Calculated properties

When a (010)-oriented surface of Pb5SSe2Te2 [C2/m] (8.8-Å-thick slab) is calculated with HSEsol, the electron affinity χ is 3.5 eV.

When a (11-20)-oriented surface of CuLaS2 [P3m1] (8.1-Å-thick slab) is calculated with DFT (r2SCAN), the electron affinity χ is 2.2 eV.

When the (001) surface of Lu2TiO5 [Cmcm] (5.1 Å film) is calculated with SCAN+rVV10, the electron affinity χ is 1.6 eV.

When a free-standing 2D crystal of Ga2SSe [R3m] (1 monolayer) is calculated with r²SCAN+D3(BJ) (remark: doubtful), the electron affinity χ is 3.5 eV.

We ran DFT-PBEsol on a (110)-oriented surface of BeN2OSr3 [P4/mmm] (5.3-Å-thick slab) and found that its electron affinity χ is 1.8 eV.

When a (110)-oriented surface of Pb3Se2Te [P2/m] (7.6-Å-thick slab) is calculated with DFT-PBEsol, the electron affinity χ is 4.2 eV.

We ran DFT (r2SCAN) on the (001) surface of HgSe [Pmmn] (6.4 Å film) and found that its electron affinity χ is 4.5 eV.

We ran HSEsol on a thin (100)-oriented layer of I5In4Rb (thickness ≈ 11 Å, indexed as {310} in the underlying cubic cell, Li substituted for the outermost In) and found that its electron affinity χ is 2.5 eV.

We ran HISS on a (001)-oriented surface of scheelite scandium vanadate (5.3-Å-thick slab) and found that its electron affinity χ is 4.2 eV.

When the (001) surface of SrHN [Pnma] (11.1 Å film) is calculated with hybrid DFT (HSE06), the electron affinity χ is 0.9 eV.

When a (001)-oriented surface of rock-salt strontium sulfide (14.9-Å-thick slab) is calculated with hybrid DFT (HSE06), the electron affinity χ is 1.6 eV.

We ran r²SCAN+D3(BJ) on the (11-20) surface of CsRbAuCl [R3m] (12.0 Å film) and found that its electron affinity χ is 1.6 eV.